## an O vacancy in amorphous In-Ga-Zn oxide (In:Ga:Zn = 1:1:4), 156-atom sample no. 2
HSE results
remark: a learned potential made the glass; not checked against measurements; the RPA puts such levels lower in energy; corrected for the glass's own relaxation
(+2/0) charge transition level below the conduction band minimum, between the most stable site of each charge state: -0.38 eV

## Si(100) (2×1) dimer surface, one OH and one H per dimer, OH on the same-side atom of successive dimers, reaction O-H* + O-SiH2Cl* → (O)2SiH2* + HCl (later ligand exchange; following O-H* + SiH2Cl2 → O-SiH2Cl* + HCl; the grafted Si is bonded to one O of the surface), lateral cell area of 1.18 nm²
r2SCAN+rVV10 results
remark: this method missed its lab check on barriers
reaction barrier: 1.09 eV
E_a,rev (from adsorbed products): 0.83 eV

## gas-phase dissociation C6H5Cl → C6H4Cl (SMILES Clc1[c]cccc1) + H, parent molecule: chlorobenzene
ωB97M-V//ωB97X-D3(BJ) results
remark: not checked against measurements
0 K bond dissociation energy: 4.91 eV

## intermediate complex in the gas-phase protolytic reaction between RhCl(CO)2 and N2H4 forming Rh(NH2NH)(CO)2 and HCl, singlet electronic state, H still bonded to N and Rh newly bonded to N, no other reacting bonds present
PBE0-D3(BJ)//ωB97X-D3(BJ) results
remark: not checked against measurements
H_rel (298 K, separated reactants as zero): -69.2 kJ mol⁻¹

## Nb (space group Im-3m, #229), beryllium on a niobium site at a coherent twin boundary (CTB) on (112), translated along the interface relative to the ideal geometry
PBEsol on r2SCAN geometries results
remark: not checked against measurements; the reference site may not be converged
ΔE_seg (site adjacent to the fault plane, nearest position, negative = segregation favored): -0.120 eV

## wz-ZnO, +1% biaxial strain in the (0001) plane of the film
r2SCAN+rVV10 results
mean Born effective charge of zinc at right angles to the c axis: 2.10 e
mean Z*_∥(Zn), parallel to c: 2.13 e
mean Born effective charge of oxygen at right angles to the c axis: -2.10 e
mean Z*_∥(O), parallel to c: -2.13 e

## anion dissociation (RuCl2Br⁻ → RuClBr⁻ + Cl, gas phase)
ωB97M-V//ωB97X-D3(BJ) results
remark: not checked against measurements
0 K dissociation energy: 3.41 eV

## (111)/(110) interphase boundary between fcc iridium and CsCl-structure RhAl, stacking listed from the bottom, 15:8 coincidence supercell, up to 1.6% strain, close-packed rows aligned
LAK + Landauer transport results
remark: the same calculation in r2SCAN missed its lab check on sharp joins of pure metals; an idealized interface
resistance-area product: 2.55 fΩ m²
mean electron reflectivity seen from the lower Ir: 86.5 %
R̄ for electrons incident from the upper RhAl: 39.5 %
conductance per area from the Landauer formula: 0.2469 ×10¹⁵ S/m²

## SiH2Br2 on the Si-terminated C49-TiSi2(021) surface (a < c < b)
rev-vdW-DF2 results
remark: some starts fell apart, so it may be short-lived
adsorption-induced change in zero-point energy: 0.01 eV
net Bader charge of the adsorbate: -0.01 e
Δφ on adsorption at 1.36 nm² per adsorbate: -0.22 eV
highest adsorbate normal-mode frequency (harmonic approximation): 2204 cm⁻¹

## MgCp2 adsorbed on TiN(111), with a full layer of O in the places of the next N, and H on one O in three, non-dissociative adsorption, θ = 1.08 nm⁻²
vdW-DF2 results
remark: not checked against measurements; an idealized termination
binding energy to the surface (negative if bound): -0.64 eV

## self-trapped holes (a peroxide at charge +2) in amorphous In-Ga-Zn oxide (In:Ga:Zn = 4:1:1), on atoms within a few Å of an O site at the top of the valence band, originally bonded to Zn at 2.01 Å, Zn at 2.02 Å, In at 2.13 Å, In at 2.27 Å
r²SCAN results
remark: a learned potential made the glass; not checked against measurements, and a related check on crystals missed; a single hole may be bound too weakly; one site in one model
(+2/+1) thermodynamic transition level below the conduction band edge: 0.78 eV
(+2/+1) thermodynamic transition level above the valence band edge: 0.28 eV

## amorphous SiOCN with 11% H (modelled as Si40O40N18C10H14), reaction Si-N + NH3 → Si-NH2 + H-N of one molecule with one Si-N bond, at one 1.8 Å bond picked for a low transition state, with the attacked Si bonded to 1 O, 2 N and 1 C, and the leaving N to 3 Si at angles of 111° and 131° to the bond, before the molecule comes
r2SCAN+rVV10 results
remark: the glass is a bond-switching model
Bader atomic charge Q of the attacked silicon centre: 3.03 e
net atomic charge of the leaving N from Bader analysis: -2.29 e

## Ta (space group Im-3m), H trapped at a vacancy
PBEsol on rescaled r2SCAN geometries results
remark: not checked against measurements
log₁₀(N_vac/N_host) for a trapped H fraction of 0.5 at T = 100 °C: -6.1
log₁₀(N_vac/N_host) for a trapped H fraction of 0.5 at T = 400 °C: -3.6
log₁₀(N_vac/N_host) for a trapped H fraction of 0.5 at T = 800 °C: -2.5

## one Sc atom on free-standing pristine monolayer 1T-TiS2
RPBE on r2SCAN+rVV10 geometries results
remark: the same calculation in r2SCAN+rVV10 missed its lab check
binding energy at the most stable site, relative to the free atom (positive = bound): 5.55 eV
saddle-point energy for permeation relative to the free atom: -3.02 eV

## amorphous Si3N4 with surface densities of 4.3 NH2 and 4.3 NH per nm², reaction N-H* + Ru(EtCp)(dmpd) → N-Ru(dmpd)* + EtCpH (Ru(EtCp)(dmpd) = (2,4-dimethylpentadienyl)(ethylcyclopentadienyl)ruthenium) at a full inhibitor layer of acetylacetone (enol) (bound by Hacac + NH2* → C5H7O2* + NH3; 3.4 per nm²), less one molecule per cell,, slab cell with a surface area of 1.16 nm²
HSE06-D3(BJ)//r2SCAN+rVV10 results
remark: not checked against measurements; its edge-sharing tetrahedra may be unusually reactive; one patch of a glass that a learned potential made; the slab has a lower form
reaction energy from the separated reactants to the separated products: 2.44 eV

## surface-hydroxylated m-HfO2(001) (7.6 OH_br/nm²), surface Hf atom (bonded to 6 O, and to O of the adsorbate; 1.1 Å below the adsorbate-free surface's top heavy atom) beside reacted acetic acid (split into C2H3O2 (on Hf) and H (on O)), adsorbed at a surface density of 0.95 × 10¹⁴ per cm²
HSE06 ΔSCF on r2SCAN+rVV10 geometries results
remark: its lab check passed, but had no case like this; other products may be lower; less sure for a transition metal in a compound
Hf 4f7/2 binding energy shift relative to the substrate peak: 0.40 eV

## wurtzite Al0.83Sc0.17N with In on 8.33% of the cation sites, stress-free, one quasi-random Al36Sc8In4N48 cell, uniform polarization reversal through the layered hexagonal structure
r2SCAN+rVV10 results
remark: this method missed its lab check; real films switch at far lower fields
intrinsic coercive field from the maximum slope of the switching path, forward: 23.8 MV/cm
intrinsic coercive field from the maximum slope of the switching path, backward: 24.0 MV/cm

## 4-layer stack of InSe in AbbA BccB CaaC AbbA stacking, site letters run upward through the stack, cations lowercase and anions uppercase
r2SCAN+rVV10 results
remark: not checked against measurements
atom-averaged electrostatic potential of layer 2 minus that of layer 1 (counting from the bottom): 13.0 mV
transferred electron density Δn from layer 1 (lower) to layer 2 (upper): 0.19 ×10¹² cm⁻²
atom-averaged electrostatic potential of layer 3 minus that of layer 2 (counting from the bottom): -0.5 mV
transferred electron density Δn from layer 2 (lower) to layer 3 (upper): 0.29 ×10¹² cm⁻²
atom-averaged electrostatic potential of layer 4 minus that of layer 3 (counting from the bottom): -15.0 mV
transferred electron density Δn from layer 3 (lower) to layer 4 (upper): 0.42 ×10¹² cm⁻²

## wurtzite AlN, Ni-on-Al substitution
HSE results
shortest Ni–N bond length, q = +1: 1.89 Å
off-center displacement of Ni (charge state +1): 0.02 Å
shortest Ni–N bond length, q = 0: 1.93 Å
off-center displacement of Ni (charge state 0): 0.00 Å
shortest Ni–N bond length, q = -1: 2.01 Å
off-center displacement of Ni (charge state -1): 0.04 Å

## OH-terminated amorphous SiO2 (4.1 OH nm⁻²), reaction Ru(PhEt)(Et-chd) → Ru(PhEt)* + Et-chd (Ru(PhEt)(Et-chd) = (1-ethyl-1,4-cyclohexadiene)(ethylbenzene)ruthenium) at a full inhibitor layer of (dimethylamino)trimethylsilane (bound by SiMe3(NMe2) + H* → SiC3H9* + C2H7N; 2.8 per nm²), less one molecule per cell,, slab cell with a surface area of 1.45 nm²
r2SCAN+rVV10 results
remark: not checked against measurements; a spectator ligand has slipped on or left its metal; one patch of a glass that a learned potential made; the slab has a lower form
reaction energy from the separated reactants to the separated products: 2.07 eV

## the reaction 3 Ir(CH2CHCH2)3(g) + 5 SiH4(g) → Ir3Si5(s) + 9 CH3CHCH2(g) + 11/2 H2(g)
ωB97M(2) with measured sublimation enthalpies and rev-vdW-DF2's formation energy of the solid results
remark: the same calculation in ωB97M-V missed its lab check
ΔH_298K for the reaction: -9.46 eV

## V_O in a-In2O3, sample #4 (180 atoms), Fermi level at the CBM, relative to ½O2
r²SCAN results
remark: a learned potential made the glass; not checked against measurements
formation energy of the most favorable site in the +2 charge state: 1.05 eV

## solution-phase reaction HF + SiH3Br → HBr + SiH3F (solvent: water), 1 molar in pure water, molecules treated as undissociated, explicit solvent omitted
ωB97M-V/SMD//B3LYP-D4 results
remark: checked against only a few measurements; the continuum hydrates HF too weakly
Gibbs free energy of reaction at 25 °C: -27.8 kJ mol⁻¹
electronic reaction energy: -22.7 kJ mol⁻¹

## orthorhombic Pca2_1 ZrO2 with La and Ti on 6.25% and 3.12% of the cation sites and compensating V_O on 1.56% of the O sites, zero stress, single Zr29La2TiO63 SQS, homogeneous polarization switching via the tetragonal phase
r2SCAN+rVV10 results
remark: this method missed its lab check; real films switch at far lower fields
intrinsic coercive field from the maximum slope of the switching path, forward: 8.8 MV/cm
intrinsic coercive field from the maximum slope of the switching path, backward: 7.2 MV/cm

## nitrogen ingress at the (111) face of iridium, 5.2 nitrogen adatoms per square nanometer (3 per cell), all left on the surface but the most weakly bound, which moves from its best buried site no deeper than 2.15 Å to its best site 2.15 to 4.3 Å deep
rev-vdW-DF2 results
remark: not checked against measurements
overall ΔE‡ (no ZPE correction): 2.94 eV
zero-point energy (ZPE) contribution to the activation barrier: -0.03 eV
attempt frequency ν_0 (T = 300 °C): 8.8e+12 s⁻¹

## amorphous 1:2:1 indium-gallium-zinc oxide, 18 In atoms, quenched structure 1, no defects
r²SCAN results
remark: not checked against measurements; a learned potential made the glass
σ of the initial-state In 1s CLS over atoms: 0.39 eV
lowest In 1s core-electron binding energy (CEBE) shift from the site average in the initial-state picture: -0.62 eV
largest positive deviation of the initial-state In 1s core-electron binding energy (CEBE) from its mean over the atoms: 0.89 eV

## the transition state of the gas-phase reaction Al(CH3CH(CH3)O)(CH3)2 + SiH(OSiH3)3 → AlH(CH3CH(CH3)O)(CH3) + Si(CH3)(OSiH3)3, singlet path; second reactant: a molecular model of a hydride; surface modeled: silica
ωB97X-D3(BJ) results
distance between the Al and C atoms of the bond being broken: 2.16 Å
Al-C Mayer bond order (breaking bond): 0.46
distance between the Si and H atoms of the bond being broken: 1.72 Å
Si-H Mayer bond order (breaking bond): 0.39
length of the forming Al–H bond: 1.64 Å
Mayer's bond order for the nascent aluminum-hydrogen bond: 0.51

## addition reaction MoOCl4 + H2O → Mo(OH)2Cl4 in the gas phase
ωB97M-V//ωB97X-D3(BJ) results
remark: not checked against measurements
activation enthalpy at 298 K relative to the separated reactants on the singlet surface: 123.2 kJ mol⁻¹

## dissociative ionization of gaseous TeO2Cl into TeOCl + O⁺ + 2 e⁻ by electron impact
CCSD(T)//ωB97X-D3(BJ) results
remark: not checked against measurements
thermochemical threshold at 0 K: 15.85 eV

## OH-terminated amorphous Al2O3 (7.2 OH nm⁻²), methoxo(methyl)bis(methylcyclopentadienyl)hafnium adsorbed, slab cell with a surface area of 2.22 nm²
transition-state theory on r2SCAN+rVV10 results
remark: not checked against measurements; includes a rearrangement of the surface; one patch of a glass that a learned potential made; the slab has a lower form
Arrhenius desorption activation energy of the intact molecule at 250 °C: 1.31 eV
log10 of the prefactor of molecular desorption in s⁻¹ at 250 °C: 22.7
log10 of the molecular desorption rate constant in s⁻¹ at 150 °C: 7.1
log10 of the molecular desorption rate constant in s⁻¹ at 250 °C: 10.1
log10 of the molecular desorption rate constant in s⁻¹ at 350 °C: 12.1

## one Al atom on a free-standing 1H-WS2 sheet missing one complete WS_6 trigonal prism
rev-vdW-DF2 on r2SCAN+rVV10 geometries results
remark: the same calculation in r2SCAN+rVV10 missed its lab check; the empty opening is metastable
binding energy at the most stable site, relative to the free atom (positive = bound): 6.93 eV
energy at the most stable site relative to an adatom on the pristine sheet: -5.89 eV

## β-Ga2O3 (space group C2/m, #12), Hf-on-Ga substitution, at the 4i position with 6 O nearest neighbours at 2.00 Å on average
r²SCAN results
QTAIM charge of the Hf atom with the defect in the +1 charge state: 2.74 e